Simulation summary

When CoMo4O6(OH)2 (C2, No. 5) is calculated with r2SCAN+U, the net magnetization is 0.00 μB/atom.
We ran r2SCAN+U+rVV10 on CrSbF8 (C2/c, No. 15) and found that its computed Eg^dir is 3.77 eV.